{"compound": "BaMn2Ge2 (101)", "space_group": "I4/mmm, no. 139", "system": "11.5-Å-thick slab", "method": "PBEsol", "vacuum work function [eV]": 4.21}
{"compound": "PdAu3In", "space_group": "C2/c, no. 15", "method": "optB88-vdW", "N(E) within ~0.4 eV of EF [states/eV per atom]": 0.285}
{"compound": "NbSe2Cl2", "space_group": "P-1, no. 2", "system": "sheet, 1L", "method": "GW (G0W0@PBE)", "theoretical bandgap [eV]": 2.73}
{"compound": "Pd7Au", "space_group": "Fm-3m, no. 225", "system": "Co atom occupying a Pd lattice site (CoPd) (next to 2 Au and 10 Pd), 14.3% Co-doped", "method": "r2SCAN-L", "remark": "doubtful", "spin polarization near EF [%]": -31.91, "total spin magnetic moment of the cell [μB]": 4.008}
{"compound": "Ta3V3Rh2 (10-10)", "space_group": "R32, no. 155", "system": "8.0-Å-thick slab", "method": "HSE06", "vacuum work function [eV]": 4.00}
{"compound": "Ba2Au6SiGe", "space_group": "P4mm, no. 99", "method": "PET-MAD-S 1.6 (machine-learned potential)", "ΔHf [eV atom⁻¹]": -0.60}
{"compound": "Hf2TaS5Te", "space_group": "P3m1, no. 156", "system": "neutral missing S atom (VS) (site 4 of 5), 36-atom cell, chemical potentials of the pure elements", "method": "r2SCAN", "remark": "doubtful: it includes the strain energy of another functional's geometry", "ΔEf [eV]": 4.33}
{"compound": "Ti2Nb2C3N", "space_group": "R-3m, no. 166", "method": "optB88-vdW", "N(E) within ~0.2 eV of EF [states/eV per atom]": 0.347}